Calculations on an ordered monolayer of the carboxylic acid C9H18O2 (R-COOH → RCOO* + ½ H2, R = octyl) on bare (110)-oriented RuAl surface with optB88-vdW on rev-vdW-DF2 geometries (remark: this kind of calculation missed its lab check; r2SCAN+rVV10's magnetism here may be an artefact) yield a packing density with the lowest energy per molecule among 3.19, 3.99 and 5.32 of 5.32 molecules/nm².